DFT results

Crystal  Symmetry  Functional  Remark  Mixing enthalpy with respect to Pm Bi3As5Te6 and Pm Sb3As5Te6 [meV per atom]
monoclinic Bi2SbAs5Te6  Pm, no. 6  LC-ωPBE  doubtful: it includes the strain energy of another functional's geometry  -5.755